DFT results

## BaMn3S4 [Pma2]
r2SCAN meta-GGA results
ΔEf: -1.41 eV/atom

## AlBe2NO2 [P-3m1]
r2SCAN meta-GGA results
ΔEf: -2.41 eV/atom